Calculated properties

GaAl3P4 [P-43m], arsenic on the aluminum site, alloy with an ordered atomic arrangement
functional: r2SCAN
Q_Bader(As), q = +2: 0.28 e
Q_Bader(As), q = +1: 0.34 e
Q_Bader(As), q = 0: 0.39 e

ordered inverse spinel Zn2SnO4 [P4_122], arsenic interstitial
functional: r2SCAN
remark: the guest may have taken a host atom's site
Q_Bader(As), q = +5: 2.82 e